Computed values

Calculations on IrPt (space group Pm-3m) with rev-vdW-DF2 (remark: doubtful: it includes the strain energy of another functional's geometry) yield a structural energy difference relative to the I41/amd form of 326.9 meV atom⁻¹.